DFT results

When RbBeP (C2/m) is calculated with r²SCAN+rVV10, the energy separation ΔE to the next valence band is 0.18 eV.